First-principles data

According to rev-vdW-DF2 with HSE06 band edges, an iridium-on-bismuth substitution in rhombohedral Bi2Te3 (space group R-3m, No. 166) (with the pure elements as reservoirs) (remark: not checked against measurements) has a formation energy with Fermi level in mid gap of 1.07 eV and a most stable charge with Fermi level in mid gap of 0.00 e.

At the HSE06 on r2SCAN geometries level, an O atom (bonded to 3 In at 2.07 to 2.08 Å) in amorphous In-Zn mixed oxide with a molar In-to-Zn ratio of 5:1 (quenched, defect-free, sample ID 6) (remark: such values missed their lab check; a learned potential made the glass) shows a quadrupole coupling C_Q of ¹⁷O of 5.88 MHz.

At the r2SCAN+rVV10//rev-vdW-DF2 level, the reaction AlH3(N(CH3)3)* → AlH2(N(CH3)3)* + H* on Ru(0001) precovered with 1.3 hfac per nm² (1.59 nm² cell, hfac: hexafluoroacetylacetonate) (remark: the same calculation in rev-vdW-DF2 missed its lab check on clean surfaces' barriers; it may split as it lands) shows an activation barrier from the adsorbed reactant of 0.10 eV.

At the r2SCAN+rVV10 level, the reaction Si-O + CH3OH → Si-OCH3 + H-O of one molecule with one Si-O bond in non-crystalline SiOCN with 11 atom % H (represented by Si40O40N18C10H14) (pre-reaction complex at one representative 1.64 Å Si–O bond, attacked Si coordinated by 2 O and 2 C, leaving O by 2 Si, Si–O–Si angle 120°) (remark: the glass is a bond-switching model) shows a Bader charge of the attacked Si of 2.98 e, a Bader charge of the leaving O of -1.63 e, a Bader charge of the molecule's O of -1.18 e and a Bader charge of the transferred H of 0.62 e.